Al7BN8 [Cm], Zr substituting for B (ZrB), chemically ordered alloy / HSE06 / distance between Zr and its nearest neighbor N in the +1 charge state 2.05 Å / Zr dopant offset from the lattice site at q = +1 0.18 Å / distance between Zr and its nearest neighbor N in the 0 charge state 2.09 Å / Zr dopant offset from the lattice site at q = 0 0.33 Å / distance between Zr and its nearest neighbor N in the -1 charge state 2.05 Å / Zr dopant offset from the lattice site at q = -1 0.20 Å